With r2SCAN+rVV10 with HSE06 band edges, we obtain for a film of cubic AlSb(110) on anti-Ruddlesden–Popper Ca4Bi2O(001) a valence band offset (film relative to the substrate) of -0.564 eV and a conduction band offset (film relative to the substrate) of 0.0673 eV.
With r2SCAN+rVV10 with HSE06 band edges, we obtain for a film of hexagonal MoTe2(0001) on trigonal SnS2(0001) a valence band offset (film relative to the substrate) of 1.49 eV and a conduction band offset (film relative to the substrate) of 0.420 eV.
With r2SCAN+rVV10 with HSE06 band edges, we obtain for Fm-3m CaF2(110) on Pm-3m SrTiO3(110) a valence band offset (film relative to the substrate) of -3.03 eV and a conduction band offset (film relative to the substrate) of 3.12 eV.
With r2SCAN+rVV10 with HSE06 band edges, we obtain for a film of enargite-type Cu3PSe4(110) on hexagonal ZnO(10-10) a valence band offset (film relative to the substrate) of 2.02 eV and a conduction band offset (film relative to the substrate) of 0.566 eV.
Calculations on a film of tetragonal InGaP2(001) [zincblende (100)] on monoclinic Al2O3(100) with r2SCAN+rVV10 with HSE06 band edges yield a valence band offset (film relative to the substrate) of 3.31 eV and a conduction band offset (film relative to the substrate) of -1.55 eV.
Calculations on a film of monoclinic As2Te3(001) on trigonal Ag2BaS2(0001) with r2SCAN+rVV10 with HSE06 band edges yield a valence band offset (film relative to the substrate) of 0.548 eV and a conduction band offset (film relative to the substrate) of -0.773 eV.
With r2SCAN+rVV10 with HSE06 band edges, we obtain for a film of rhombohedral LaCuO2(01-12) on cubic SrTiO3(100) a valence band offset (film relative to the substrate) of 0.706 eV and a conduction band offset (film relative to the substrate) of 1.19 eV.
Calculations on a film of α-B6O(10-11) on tetragonal Si3Ge(210) [diamond structure (310)] with r2SCAN+rVV10 with HSE06 band edges yield a valence band offset (film relative to the substrate) of -1.25 eV and a conduction band offset (film relative to the substrate) of 0.733 eV.
With r2SCAN+rVV10 with HSE06 band edges, we obtain for Cmc21 Zn2PN3(100) on P63mc AlN(11-20) a valence band offset (film relative to the substrate) of 0.119 eV and a conduction band offset (film relative to the substrate) of -1.31 eV.
Calculations on a film of trigonal SrMg2Sb2(10-11) on hexagonal BeO(11-20) with r2SCAN+rVV10 with HSE06 band edges yield a valence band offset (film relative to the substrate) of 5.22 eV and a conduction band offset (film relative to the substrate) of -3.08 eV.
With r2SCAN+rVV10 with HSE06 band edges, we obtain for a film of monoclinic InGa3N4(010) [wurtzite (11-20)] on cubic SrTiO3(100) a valence band offset (film relative to the substrate) of 1.19 eV and a conduction band offset (film relative to the substrate) of 0.0426 eV.
Calculations on F-43m SiC(100) on F-43m InP(100), fit 2 with r2SCAN+rVV10 with HSE06 band edges yield a valence band offset (film relative to the substrate) of 0.198 eV and a conduction band offset (film relative to the substrate) of 1.04 eV.
Calculations on a film of cubic Tl2PtCl6(100) on tetragonal SnO2(100), fit 2 with r2SCAN+rVV10 with HSE06 band edges yield a valence band offset (film relative to the substrate) of 2.21 eV and a conduction band offset (film relative to the substrate) of 1.92 eV.
Calculations on a film of cubic KBr(100) on tetragonal SnO2(100), fit 2 with r2SCAN+rVV10 with HSE06 band edges yield a valence band offset (film relative to the substrate) of 0.379 eV and a conduction band offset (film relative to the substrate) of 3.04 eV.
With r2SCAN+rVV10 with HSE06 band edges, we obtain for a film of cubic C(100) on cubic Cu3TaSe4(100) a valence band offset (film relative to the substrate) of -0.434 eV and a conduction band offset (film relative to the substrate) of 2.48 eV.
With r2SCAN+rVV10 with HSE06 band edges, we obtain for a film of tetragonal RbN3(101) on zircon-type ZrSiO4(110) a valence band offset (film relative to the substrate) of 1.35 eV and a conduction band offset (film relative to the substrate) of 0.422 eV.
With r2SCAN+rVV10 with HSE06 band edges, we obtain for R-3m Th3N4(0001) on P-4m2 AlInP2(100) [zincblende (110)] a valence band offset (film relative to the substrate) of -0.442 eV and a conduction band offset (film relative to the substrate) of -0.394 eV.
Calculations on a film of mullite-type Bi2Al4O9(010) on monoclinic TiS3(10-1), fit 2 with r2SCAN+rVV10 with HSE06 band edges yield a valence band offset (film relative to the substrate) of -0.928 eV and a conduction band offset (film relative to the substrate) of 1.85 eV.
With r2SCAN+rVV10 with HSE06 band edges, we obtain for Fdd2 Ag2O3(010) on F-43m ZnTe(110) a valence band offset (film relative to the substrate) of -1.22 eV and a conduction band offset (film relative to the substrate) of -1.56 eV.
Calculations on a film of orthorhombic BaBr2(001) on hexagonal WS2(0001), fit 2 with r2SCAN+rVV10 with HSE06 band edges yield a valence band offset (film relative to the substrate) of -0.906 eV and a conduction band offset (film relative to the substrate) of 2.78 eV.
With r2SCAN+rVV10 with HSE06 band edges, we obtain for P63/mmc MgMoN2(10-10) on Pnnm InS(101) a valence band offset (film relative to the substrate) of 1.87 eV and a conduction band offset (film relative to the substrate) of 1.26 eV.
With r2SCAN+rVV10 with HSE06 band edges, we obtain for a film of InSe(0001) [P63/mmc] on cubic BAs(111)B a valence band offset (film relative to the substrate) of -0.302 eV and a conduction band offset (film relative to the substrate) of -0.934 eV.
Calculations on a film of cubic Mg3NF3(100) on cubic GeTe(100) with r2SCAN+rVV10 with HSE06 band edges yield a valence band offset (film relative to the substrate) of -4.00 eV and a conduction band offset (film relative to the substrate) of 1.20 eV.
With r2SCAN+rVV10 with HSE06 band edges, we obtain for a film of orthorhombic Ca2SnO4(010) on tetragonal GeO2(110) a valence band offset (film relative to the substrate) of 0.407 eV and a conduction band offset (film relative to the substrate) of 1.13 eV.